Within r2SCAN, tetragonal ordered Mg0.5Cd0.5SiAs2 (space group #82) is found to have a VB1–VB2 splitting of 0.15 eV.
Within r2SCAN, BaZr3O4F6 (space group Fm-3m) is found to have a VB1–VB2 splitting of 0.51 eV.
monoclinic KCdBr2Cl (space group #11) was studied in r2SCAN+rVV10, where its VB1–VB2 splitting equals 0.07 eV.
IrTe6Br3 (space group R-3c) was studied in r2SCAN+rVV10, where its VB1–VB2 splitting equals 0.00 eV.
Within r2SCAN, CuAlSnS4 (space group Imma) is found to have a VB1–VB2 splitting of 0.00 eV.
orthorhombic potassium copper niobium sulfide (K2CuNbS4) (space group #70) was studied in r2SCAN+rVV10, where its VB1–VB2 splitting equals 0.00 eV.
Within r2SCAN+rVV10, C10H2F4 (space group P21/c) is found to have a VB1–VB2 splitting of 0.00 eV.
Within r2SCAN, KSbF6 (space group Ia-3) is found to have a VB1–VB2 splitting of 0.00 eV.
germanium-I was studied in r2SCAN, where its VB1–VB2 splitting equals 0.00 eV.
orthorhombic dilead trioxide (space group #31) was studied in r2SCAN, where its VB1–VB2 splitting equals 0.00 eV.
orthorhombic copper indium hafnium sulfide (CuInHfS3) (space group #63) was studied in r2SCAN, where its VB1–VB2 splitting equals 0.05 eV.
Within r2SCAN, stishovite (SiO2) (space group P42/mnm) is found to have a VB1–VB2 splitting of 0.80 eV.